Task: estimate the optB86b-vdW result for La₂SeSPo [Cm] (remark: doubtful: it includes the strain energy of another functional's geometry).
Answer: ΔE_mix vs. P3̄m1 La₂S₂Po and P3̄m1 La₂Se₂Po 14.54 meV/atom

Q: What does HSE give for La₄SeS₃Po₂ [Cm] (remark: doubtful: it includes the strain energy of another functional's geometry)?
A: The ΔE_mix vs. P3̄m1 La₂S₂Po and P3̄m1 La₂Se₂Po is 6.143 meV/atom.